DFT results

Compound & Symmetry & Theory & Result \\
\hline
tetragonal Hf$_{4}$CO & I4$_{1}$md & r2SCAN meta-GGA & nearest-neighbour bond length d(Hf–C) 2.23 Å; nearest-neighbour bond length d(Hf–O) 2.24 Å \\
orthorhombic C$_{15}$H$_{8}$F$_{2}$O & Pmn2$_{1}$ & r2SCAN+rVV10 & nearest-neighbour bond length d(C–H) 1.08 Å; nearest-neighbour bond length d(C–O) 1.22 Å; nearest-neighbour bond length d(C–F) 1.35 Å; distance between nearest carbon atoms 1.37 Å \\